Simulation summary

Compound, Space group, Case, observed, Theory, Remark, Ionization potential [eV]
ordered Ge0.25Si0.75 (11-20), P3m1, "5.8 Å slab, dangling bonds saturated with H", -, DFT-LDA, -, 5.2
SiO2 (110), I-4, 18.8 Å thick film, SiO2 (amorphous): ionisation energy = 9.4 eV, PBE0@PBE, -, 9.9
AlVC2, P63mc, "(11-20) surface, 4.9 Å film", -, GGA-PBEsol, -, 4.6
hafnium oxide HfO2, Pca21, "(100) slab, 5.2 Å thick film", -, r²SCAN+rVV10, -, 7.7
ordered Cd0.5Zn0.5S (11-20), R3m, 4.0 Å thick film, -, GGA-PBEsol, -, 6.1
MoSi3C4 (11-20), P3m1, 6.2 Å thick film, -, revPBE, -, 4.4
magnesium zinc oxide Mg2ZnO3, P-3m1, "(11-20) slab, 6.0 Å thick film", -, r2SCAN meta-GGA, -, 5.0
ZnSiCS, -, "(11-20) film, about 8 Å thick (on the ordered crystal's own axes)", -, GGA-PBE, -, 4.8
rubidium gallium fluoride RbGaF4, -, "(100) slab, roughly 7 angstroms thick, using the ordered phase's crystallographic axes", -, GGA-PBE, -, 8.5
ordered GaTe0.5Se0.25S0.25, -, nanosheet, -, PBE0@PBE, doubtful, 6.3
indium selenide InSe, R3m, "nanosheet, 1-layer-thick film", -, HSE06@PBE, -, 6.5
Ge5Si, Imm2, "(010) surface, 12.1 Å film, hydrogen-capped", -, HSE06@PBE, -, 4.7
ordered InTe0.5Se0.25S0.25, Pm, "nanosheet, 1-layer-thick film", -, vdW-DF, doubtful, 5.1
GeSi3C3Sn (11-20), R3m, 8.4 Å thick film, -, GGA-PBEsol, -, 4.5
double perovskite WMgSr2O6 (100), I4/m, 5.6 Å thick film, -, r2SCAN meta-GGA, -, 5.1
ordered Sb2S1.5Se1.5, Pmc21, "nanosheet, 1-layer-thick film", -, revPBE+D3, doubtful, 5.1